Computed values

amorphous In-Zn mixed oxide with a molar In-to-Zn ratio of 2:1, Zn atom (bonded to 4 O and 1 H; to 4 O without the defect; 1.84 Å from the defect) at an O vacancy holding one H (charge -1; as H on metal; the missing O was bonded to 3 In and 1 Zn; nearest metals In at 1.9 Å, In at 2.1 Å, In at 2.6 Å, Zn at 2.7 Å and In at 2.9 Å) | r2SCAN (remark: not checked against measurements; a learned potential made the glass; it may ionize in a larger cell; metals trap two of the electrons, and in HSE06 such forms are almost never as stable as charge +1; without the cell's charged background, about 0.2 eV higher per unit of positive charge; with the core hole its sign may differ) | initial-state ΔBE(Zn 1s) vs. the Zn mean in the defect-free film: 0.43 eV | ΔEB(Zn 1s, initial state) with respect to the same site in the defect-free cell: -0.19 eV
amorphous In-Zn mixed oxide with a molar In-to-Zn ratio of 5:1, Zn atom (bonded to 4 O; 3.84 Å from the defect) at an O vacancy holding one H (charge -1; as H on metal; the missing O was bonded to 4 In; nearest metals In at 1.9 Å, In at 2.0 Å, In at 2.3 Å, In at 2.9 Å and Zn at 3.7 Å) | r2SCAN (remark: not checked against measurements; a learned potential made the glass; it may ionize in a larger cell; metals trap two of the electrons, and in HSE06 such forms are almost never as stable as charge +1; without the cell's charged background, about 0.2 eV higher per unit of positive charge; with the core hole its sign may differ) | initial-state ΔBE(Zn 1s) vs. the Zn mean in the defect-free film: -0.39 eV | ΔEB(Zn 1s, initial state) with respect to the same site in the defect-free cell: -0.28 eV
amorphous In-Ga-Zn oxide (In:Ga:Zn = 5:1:6), Zn atom (bonded to 4 O; 3.00 Å from the defect) at interstitial H (charge -1; as a hydroxyl; nearest metals Zn at 2.5 Å, Zn at 2.6 Å, Ga at 2.6 Å, Zn at 2.7 Å and Zn at 3.0 Å) | r2SCAN (remark: not checked against measurements; a learned potential made the glass; it may ionize in a larger cell; metals trap two of the electrons, and in HSE06 such forms are almost never as stable as charge +1; includes a lasting rearrangement of the glass; without the cell's charged background, about 0.2 eV higher per unit of positive charge; with the core hole its sign may differ) | initial-state ΔBE(Zn 1s) vs. the Zn mean in the defect-free film: -0.35 eV | ΔEB(Zn 1s, initial state) with respect to the same site in the defect-free cell: 0.02 eV
amorphous In-Zn oxide (In:Zn = 1:3), Zn atom (bonded to 4 O; 2.87 Å from the defect) at an O vacancy with one H 3.9 Å away (charge -1; as H on metal; the missing O was bonded to 1 In and 3 Zn; the metals nearest to the vacant site are Zn at 1.5 Å, Zn at 1.7 Å, Zn at 1.8 Å, Zn at 2.6 Å and Zn at 2.9 Å) | r2SCAN (remark: not checked against measurements; a learned potential made the glass; metals trap two of the electrons, and in HSE06 such forms are almost never as stable as charge +1; without the cell's charged background, about 0.2 eV higher per unit of positive charge; with the core hole its sign may differ) | initial-state ΔBE(Zn 1s) vs. the Zn mean in the defect-free film: -0.27 eV | ΔEB(Zn 1s, initial state) with respect to the same site in the defect-free cell: -0.02 eV
amorphous mixed oxide of indium, gallium and zinc in the atomic proportions 2:1:2, Zn atom (bonded to 4 O; 3.27 Å from the defect) at interstitial H (charge -1; as a hydroxyl; nearest metals Zn at 2.6 Å, In at 2.6 Å, In at 2.9 Å, In at 2.9 Å and In at 3.0 Å) | r2SCAN (remark: not checked against measurements; a learned potential made the glass; it may ionize in a larger cell; metals trap two of the electrons, and in HSE06 such forms are almost never as stable as charge +1; without the cell's charged background, about 0.2 eV higher per unit of positive charge; with the core hole its sign may differ) | initial-state ΔBE(Zn 1s) vs. the Zn mean in the defect-free film: -0.61 eV | ΔEB(Zn 1s, initial state) with respect to the same site in the defect-free cell: -0.15 eV
amorphous In-Zn mixed oxide with a molar In-to-Zn ratio of 1:5, Zn atom (bonded to 4 O; 3.90 Å from the defect) at interstitial H (charge -1; as H on metal; nearest metals Zn at 1.7 Å, Zn at 1.7 Å, Zn at 1.7 Å, Zn at 3.3 Å and Zn at 3.4 Å) | r2SCAN (remark: not checked against measurements; a learned potential made the glass; usually not the lowest form at this charge; without the cell's charged background, about 0.2 eV higher per unit of positive charge; with the core hole its sign may differ) | initial-state ΔBE(Zn 1s) vs. the Zn mean in the defect-free film: 0.27 eV | ΔEB(Zn 1s, initial state) with respect to the same site in the defect-free cell: 0.04 eV
amorphous mixed oxide of indium, gallium and zinc in the atomic proportions 2:1:3, Zn atom (bonded to 5 O; 2.56 Å from the defect) at interstitial H (charge -1; as H on metal; nearest metals Zn at 1.7 Å, Zn at 1.7 Å, Zn at 2.6 Å, Zn at 2.7 Å and Zn at 3.0 Å) | r2SCAN (remark: not checked against measurements; a learned potential made the glass; usually not the lowest form at this charge; includes a lasting rearrangement of the glass; without the cell's charged background, about 0.2 eV higher per unit of positive charge; with the core hole its sign may differ) | initial-state ΔBE(Zn 1s) vs. the Zn mean in the defect-free film: -0.26 eV | ΔEB(Zn 1s, initial state) with respect to the same site in the defect-free cell: -0.05 eV
a-InGaZnO4 at a low density of 5.24 g/cm³, Zn atom (bonded to 4 O; 2.40 Å from the defect) at interstitial H (charge +1; as a hydroxyl; nearest metals Zn at 2.4 Å, Zn at 2.4 Å, Zn at 2.7 Å, In at 2.8 Å and Ga at 2.9 Å) | r2SCAN (remark: not checked against measurements; a learned potential made the glass; includes a lasting rearrangement of the glass; without the cell's charged background, about 0.2 eV higher per unit of positive charge; with the core hole its sign may differ) | initial-state ΔBE(Zn 1s) vs. the Zn mean in the defect-free film: -0.23 eV | ΔEB(Zn 1s, initial state) with respect to the same site in the defect-free cell: 0.07 eV
amorphous Ga-Zn mixed oxide with a molar Ga-to-Zn ratio of 1:2, Zn atom (bonded to 4 O; 3.89 Å from the defect) at an O vacancy (charge 0; the missing O was bonded to 1 Ga and 2 Zn; nearest metals Zn at 1.6 Å, Zn at 1.6 Å, Ga at 1.6 Å, Zn at 3.3 Å and Zn at 3.4 Å) | r2SCAN (remark: not checked against measurements; a learned potential made the glass; with the core hole its sign may differ) | initial-state ΔBE(Zn 1s) vs. the Zn mean in the defect-free film: -0.46 eV | ΔEB(Zn 1s, initial state) with respect to the same site in the defect-free cell: 0.10 eV
amorphous mixed oxide of indium, gallium and zinc in the atomic proportions 1:3:6, Zn atom (bonded to 4 O; 2.31 Å from the defect) at interstitial H (charge +1; as a hydroxyl; nearest metals Zn at 2.3 Å, Zn at 2.4 Å, Zn at 2.8 Å, Zn at 2.9 Å and In at 2.9 Å) | r2SCAN (remark: not checked against measurements; a learned potential made the glass; without the cell's charged background, about 0.2 eV higher per unit of positive charge; with the core hole its sign may differ) | initial-state ΔBE(Zn 1s) vs. the Zn mean in the defect-free film: 0.49 eV | ΔEB(Zn 1s, initial state) with respect to the same site in the defect-free cell: 0.23 eV
amorphous mixed oxide of indium, gallium and zinc in the atomic proportions 1:2:1, Zn atom (bonded to 4 O; 2.70 Å from the defect) at an O vacancy holding one H (charge -1; as H on metal; the missing O was bonded to 1 In and 2 Ga; nearest metals Ga at 1.9 Å, In at 2.0 Å, Ga at 2.5 Å, Zn at 2.7 Å and In at 3.1 Å) | r2SCAN (remark: not checked against measurements; a learned potential made the glass; metals trap two of the electrons, and in HSE06 such forms are almost never as stable as charge +1; includes a lasting rearrangement of the glass; without the cell's charged background, about 0.2 eV higher per unit of positive charge; with the core hole its sign may differ) | initial-state ΔBE(Zn 1s) vs. the Zn mean in the defect-free film: -0.17 eV | ΔEB(Zn 1s, initial state) with respect to the same site in the defect-free cell: 0.04 eV
amorphous In-Ga-Zn oxide (In:Ga:Zn = 1:4:1), Zn atom (bonded to 4 O; 3.23 Å from the defect) at an O vacancy holding one H (charge -1; as H on metal; the missing O was bonded to 2 Ga and 1 Zn; nearest metals Ga at 1.5 Å, Ga at 1.5 Å, Zn at 2.1 Å, Zn at 3.5 Å and Zn at 3.6 Å) | r2SCAN (remark: not checked against measurements; a learned potential made the glass; metals trap two of the electrons, and in HSE06 such forms are almost never as stable as charge +1; without the cell's charged background, about 0.2 eV higher per unit of positive charge; with the core hole its sign may differ) | initial-state ΔBE(Zn 1s) vs. the Zn mean in the defect-free film: -0.10 eV | ΔEB(Zn 1s, initial state) with respect to the same site in the defect-free cell: -0.02 eV
amorphous In-Zn mixed oxide with a molar In-to-Zn ratio of 1:2, Zn atom (bonded to 4 O; 2.64 Å from the defect) at interstitial H (charge +1; as a hydroxyl; nearest metals Zn at 2.4 Å, Zn at 2.5 Å, Zn at 2.5 Å, In at 2.6 Å and Zn at 2.6 Å) | r2SCAN (remark: not checked against measurements; a learned potential made the glass; without the cell's charged background, about 0.2 eV higher per unit of positive charge; with the core hole its sign may differ) | initial-state ΔBE(Zn 1s) vs. the Zn mean in the defect-free film: 0.02 eV | ΔEB(Zn 1s, initial state) with respect to the same site in the defect-free cell: 0.12 eV
amorphous mixed oxide of indium, gallium and zinc in the atomic proportions 2:3:1, Zn atom (bonded to 4 O; 3.23 Å from the defect) at interstitial H (charge +1; as a hydroxyl; nearest metals Ga at 2.3 Å, Zn at 2.5 Å, In at 2.6 Å, Ga at 3.0 Å and In at 3.2 Å) | r2SCAN (remark: not checked against measurements; a learned potential made the glass; without the cell's charged background, about 0.2 eV higher per unit of positive charge; with the core hole its sign may differ) | initial-state ΔBE(Zn 1s) vs. the Zn mean in the defect-free film: 0.07 eV | ΔEB(Zn 1s, initial state) with respect to the same site in the defect-free cell: 0.06 eV
amorphous mixed oxide of indium, gallium and zinc in the atomic proportions 2:1:1, Zn atom (bonded to 3 O; to 4 O without the defect; 2.86 Å from the defect) at interstitial H (charge -1; as H on metal; nearest metals In at 1.8 Å, In at 2.7 Å, Zn at 2.8 Å, Zn at 2.9 Å and Zn at 3.5 Å) | r2SCAN (remark: not checked against measurements; a learned potential made the glass; usually not the lowest form at this charge; without the cell's charged background, about 0.2 eV higher per unit of positive charge; with the core hole its sign may differ) | initial-state ΔBE(Zn 1s) vs. the Zn mean in the defect-free film: 0.38 eV | ΔEB(Zn 1s, initial state) with respect to the same site in the defect-free cell: 0.25 eV
amorphous In-Zn oxide (In:Zn = 1:1), Zn atom (bonded to 4 O; 3.70 Å from the defect) at interstitial H (charge -1; as H on metal; nearest metals Zn at 1.6 Å, Zn at 1.7 Å, In at 3.3 Å, Zn at 3.5 Å and In at 3.6 Å) | r2SCAN (remark: not checked against measurements; a learned potential made the glass; usually not the lowest form at this charge; without the cell's charged background, about 0.2 eV higher per unit of positive charge; with the core hole its sign may differ) | initial-state ΔBE(Zn 1s) vs. the Zn mean in the defect-free film: -0.12 eV | ΔEB(Zn 1s, initial state) with respect to the same site in the defect-free cell: -0.15 eV
amorphous Ga-Zn oxide (Ga:Zn = 1:5), Zn atom (bonded to 4 O; 3.29 Å from the defect) at an O vacancy with one H 2.3 Å away (charge -1; as H on metal; the missing O was bonded to 1 Ga and 3 Zn; the metals nearest to the vacant site are Zn at 1.3 Å, Ga at 1.5 Å, Zn at 2.0 Å, Zn at 2.4 Å and Zn at 3.5 Å) | r2SCAN (remark: not checked against measurements; a learned potential made the glass; metals trap two of the electrons, and in HSE06 such forms are almost never as stable as charge +1; without the cell's charged background, about 0.2 eV higher per unit of positive charge; with the core hole its sign may differ) | initial-state ΔBE(Zn 1s) vs. the Zn mean in the defect-free film: 0.01 eV | ΔEB(Zn 1s, initial state) with respect to the same site in the defect-free cell: 0.05 eV
amorphous mixed oxide of indium, gallium and zinc in the atomic proportions 1:3:2, Zn atom (bonded to 4 O; 2.86 Å from the defect) at an O vacancy holding two H (charge +2; as one H on metal and a hydroxyl; the missing O was bonded to 1 Ga and 3 Zn; nearest metals Zn at 1.8 Å, Zn at 1.9 Å, Ga at 2.2 Å, Zn at 2.9 Å and Ga at 3.3 Å) | r2SCAN (remark: not checked against measurements; a learned potential made the glass; without the cell's charged background, about 0.2 eV higher per unit of positive charge; with the core hole its sign may differ) | initial-state ΔBE(Zn 1s) vs. the Zn mean in the defect-free film: -0.06 eV | ΔEB(Zn 1s, initial state) with respect to the same site in the defect-free cell: 0.04 eV
amorphous mixed oxide of indium, gallium and zinc in the atomic proportions 1:1:2, Zn atom (bonded to 4 O and 1 H; to 4 O without the defect; 1.74 Å from the defect) at an O vacancy holding two H (charge +2; as one H on metal and a hydroxyl; the missing O was bonded to 1 In, 1 Ga and 2 Zn; nearest metals Zn at 2.0 Å, Zn at 2.0 Å, In at 2.2 Å, Ga at 2.4 Å and Zn at 3.4 Å) | r2SCAN (remark: not checked against measurements; a learned potential made the glass; without the cell's charged background, about 0.2 eV higher per unit of positive charge; with the core hole its sign may differ) | initial-state ΔBE(Zn 1s) vs. the Zn mean in the defect-free film: 1.26 eV | ΔEB(Zn 1s, initial state) with respect to the same site in the defect-free cell: 1.07 eV
amorphous mixed oxide of indium, gallium and zinc in the atomic proportions 5:1:3, Zn atom (bonded to 4 O; 3.86 Å from the defect) at an O vacancy holding two H (charge 0; as two H on metals; the missing O was bonded to 2 In, 1 Ga and 1 Zn; nearest metals Zn at 2.1 Å, Ga at 2.1 Å, In at 2.2 Å, In at 2.3 Å and In at 3.4 Å) | r2SCAN (remark: not checked against measurements; a learned potential made the glass; with the core hole its sign may differ) | initial-state ΔBE(Zn 1s) vs. the Zn mean in the defect-free film: 0.14 eV | ΔEB(Zn 1s, initial state) with respect to the same site in the defect-free cell: 0.02 eV
amorphous Ga-Zn mixed oxide with a molar Ga-to-Zn ratio of 2:1, Zn atom (bonded to 5 O; to 6 O without the defect; 3.00 Å from the defect) at interstitial H (charge -1; as H on metal; nearest metals Ga at 1.7 Å, Zn at 1.8 Å, Ga at 2.2 Å, Zn at 3.0 Å and Ga at 3.1 Å) | r2SCAN (remark: not checked against measurements; a learned potential made the glass; usually not the lowest form at this charge; without the cell's charged background, about 0.2 eV higher per unit of positive charge; with the core hole its sign may differ) | initial-state ΔBE(Zn 1s) vs. the Zn mean in the defect-free film: -0.07 eV | ΔEB(Zn 1s, initial state) with respect to the same site in the defect-free cell: -0.09 eV
amorphous Ga-Zn mixed oxide with a molar Ga-to-Zn ratio of 5:1, Zn atom (bonded to 4 O; 3.07 Å from the defect) at interstitial H (charge -1; as H on metal; nearest metals Ga at 1.6 Å, Zn at 2.0 Å, Ga at 3.1 Å, Zn at 3.1 Å and Zn at 3.2 Å) | r2SCAN (remark: not checked against measurements; a learned potential made the glass; usually not the lowest form at this charge; includes a lasting rearrangement of the glass; without the cell's charged background, about 0.2 eV higher per unit of positive charge; with the core hole its sign may differ) | initial-state ΔBE(Zn 1s) vs. the Zn mean in the defect-free film: -0.03 eV | ΔEB(Zn 1s, initial state) with respect to the same site in the defect-free cell: -0.03 eV
amorphous Ga-Zn mixed oxide with a molar Ga-to-Zn ratio of 1:1, Zn atom (bonded to 4 O; to 6 O without the defect; 3.34 Å from the defect) at interstitial H (charge -1; as a hydroxyl; nearest metals Zn at 2.3 Å, Zn at 2.4 Å, Ga at 2.6 Å, Zn at 2.9 Å and Ga at 2.9 Å) | r2SCAN (remark: not checked against measurements; a learned potential made the glass; metals trap two of the electrons; includes a lasting rearrangement of the glass; without the cell's charged background, about 0.2 eV higher per unit of positive charge; with the core hole its sign may differ) | initial-state ΔBE(Zn 1s) vs. the Zn mean in the defect-free film: -0.17 eV | ΔEB(Zn 1s, initial state) with respect to the same site in the defect-free cell: 0.46 eV
amorphous mixed oxide of indium, gallium and zinc in the atomic proportions 3:1:1, Zn atom (neighbours O at 2.03, 2.06, 2.09, 2.12 and 2.22 Å; nearest metal In at 3.07 Å), sample 6, generated by quenching, no defect introduced | r2SCAN (remark: not checked against measurements; a learned potential made the glass) | initial-state ΔBE(Zn 1s) vs. the Zn mean in the defect-free film: 0.05 eV